formula	case	theory	remark	harmonic wavenumber (intensity-weighted mean) [cm-1]
alpha-cristobalite SiO2 (101) surface carrying 4.9 × 10¹⁴ single silanols/cm²	band of the bend of OH bonded to Si (mixed with the Si-O stretch of OH bonded to Si; motion of the slab's own bonds; 2 modes per cell) at the reacting site before the step O-H* + SiMe2(NMe2)2 → O-SiMe2(NMe2)* + HNMe2, in-plane cell area of 1.6 nm²	DFT-PBEsol	such values missed their lab check in r2SCAN+rVV10	991